DFT results

[RPBE] cubic Fe [Im-3m], substitutional Si on the Fe site at the 1/2⟨111⟩ screw dislocation, slip vector 1/2⟨111⟩, line sense along ⟨111⟩, one defect per 7.4 Å of dislocation length (remark: functionals differ widely in iron): local magnetic moment of Si in the bulk host (Hirshfeld partitioning) = 0.09 Bohr magnetons